Computed values

formula; symmetry; case; functional; remark; result
Mn₄PbSe₂Te₃; No. 119; -; DFT-PBEsol; -; "average DOS within approximately ±0.2 eV of the Fermi level 0.422 states/eV per atom; spin polarization near the Fermi level -36.64 %; maximum site-projected spin moment 4.262 μB"
Tl₂BaSe₂O₈; No. 166; -; HISS+SOC; -; lowest Γ-point phonon frequency excluding acoustic modes (imaginary reported as negative) -36.68 cm⁻¹
Cr₂CN; No. 51; -; DFT-r2SCAN; -; average volume per atom 8.2 Å^3/atom
intermetallic TaPd₃; No. 59; -; DFT-r2SCAN; -; "theoretical density 13.65 g/cm³; average distance from each atom to its closest neighbor 2.744 Å; a-axis lattice constant 4.562 Å; b-axis length 5.491 Å; unit-cell edge length c 4.860 Å; average of the 12 shortest interatomic distances from the Pd site 2.783 Å"
HfS2; Fd-3m; -; HSEsol; -; calculated smallest valence-to-conduction band gap at the same k-point 1.223 eV
intermetallic Nb₄Ga₃; No. 139; -; PET-OMat-S (machine-learned potential); -; "shear modulus (VRH average) 27.08 GPa; E_Hill 76.13 GPa; stiffness matrix element C11 187.6 GPa; stiffness matrix element C12 120.4 GPa; stiffness matrix element C13 91.62 GPa; stiffness matrix element C33 229.1 GPa"
MoCoGaC (molybdenum cobalt gallium carbide); No. 187; -; DFT-r2SCAN; -; formation enthalpy -0.03 eV atom⁻¹
LiSc2OsO6; P21/c; +1.5% biaxial strain in the (001) plane; GW (G0W0 from r2SCAN); -; calculated Eg 1.90 eV
VTi₃SiC₂; No. 63; cell parameters taken from HfTi₃SiC₂; vdW-DF3-opt2; -; calculated Eg 0.00 eV
Pt₃TeS₃Se₂; No. 156; -; HSE06+D3(BJ); doubtful: it includes the strain energy of another functional's geometry; formation enthalpy -0.45 eV atom⁻¹
ordered In₀.₄Ga₀.₆P; No. 8; -; PET-OMat-S (machine-learned potential); -; ΘD (elastic) 354.8 K
SrAu2Se2; C2/c; -; PET-OMat-S (machine-learned potential); doubtful; B0 29 GPa